First-principles data

With r2SCAN, we obtain for an In atom (bonded to 6 O; 2.63 Å from the defect) at interstitial H (charge -1; as a hydroxyl; nearest metals Zn at 2.2 Å, In at 2.4 Å, In at 2.6 Å, Zn at 2.7 Å and Zn at 2.8 Å) in amorphous In-Ga-Zn-O (In:Ga:Zn = 2:1:3) (remark: such values missed their lab check, which had only other elements; a learned potential made the glass; it may ionize in a larger cell; metals trap two of the electrons, and in HSE06 such forms are almost never as stable as charge +1) a nuclear quadrupole interaction constant C_Q(¹¹⁵In) of -214 MHz and an asymmetry parameter of the nuclear quadrupole interaction of 0.53. With r²SCAN+rVV10, we obtain for a single Ti adatom on monolayer WSe2 (remark: this method missed its lab check on barriers; the search for paths was incomplete) an adatom migration barrier for hopping in the most favourable direction of 0.294 eV. Calculations on a C atom (bonded to N and 3 C) of intact adsorbed tBuNH2 on bare (111)-oriented rhodium surface (coverage 1.01 per nm²) with r²SCAN+rVV10 yield a length of the C–N bond of 1.50 angstrom, a d_min(C–C) of 1.52 angstrom, a longest C-C bond distance of 1.53 angstrom and a height h above the top non-H atom of the adsorbate-free slab of 3.3 angstrom. With r²SCAN+rVV10//rev-vdW-DF2, we obtain for CH2CHCHCH adsorbed on Ir(100) (remark: the same calculation in rev-vdW-DF2 missed its lab check) a formation energy with CH4(g) and H2(g) as reference states of 2.26 eV. With PBEsol ΔSCF on r²SCAN+rVV10 geometries, we obtain for a Ti atom (bonded to 4 Br, and to O and 2 Ru of the surface) of intact adsorbed TiBr4 on Ru(0001), with a quarter layer of O in hcp hollows (2×2) (coverage 0.99 per nm²) (remark: not checked against measurements; partly dissociated, with a bond stretched by over 18%; at best metastable, as a reacted form is lower; a bond of the surface opens; less sure for a transition metal in a compound) a shift in Ti 2p3/2 core ionisation energy (binding energy plus adsorbate-free surface work function) relative to titanium attached to 4 Br in TiBr4 gas of -3.27 eV. Calculations on the ligand transfer F* + CH3OH → OCH3* + HF, which hands OCH3 to a top Li atom (originally bonded to 5 F) on LiF(100) (1.18 nm² cell) with HSE06-D3(BJ)//r²SCAN+rVV10 (remark: not checked against measurements) yield an adsorption energy E_ads prior to reaction, with negative values for exothermic adsorption of -0.46 eV, an overall reaction energy, separated reactants to separated products of 0.89 eV, a reaction energy with products still adsorbed, relative to the separated reactants of 0.46 eV and a reaction energy of the product desorption step of 0.43 eV. With LAK on r²SCAN geometries, we obtain for a Zn atom (with a share of the trapped electrons; neighbours O at 2.01, 2.08 and 2.15 Å; nearest metal In at 2.61 Å; 5.16 Å from the defect) at interstitial H (charge -1; as a hydroxyl; nearest metals Zn at 2.3 Å, Zn at 2.5 Å, Zn at 2.5 Å, Zn at 2.5 Å and In at 2.8 Å) in In-Zn-O in the amorphous phase (In:Zn at. ratio 1:5) (remark: such values missed their lab check; a learned potential made the glass; it may ionize in a larger cell; metals trap two of the electrons, and in HSE06 such forms are almost never as stable as charge +1; includes a lasting rearrangement of the glass) a C_Q(⁶⁷Zn) of -15.7 MHz and an asymmetry parameter of the nuclear quadrupole interaction of 0.12. With ωB97M-V//r²SCAN+rVV10, we obtain for the reaction Ga* + 3 F* + 2 HCOOH(g) → Ga vacancy + GaF(HCOO)2(g) + 2 HF(g) at a top Ga atom (originally bonded to 6 F) on GaF3(01-12) (6-fold coordinated site) (2.01 nm² cell) (remark: r2SCAN+rVV10 missed its lab check on which materials etch) an overall reaction energy, normalised to the number of atoms removed of 3.83 eV.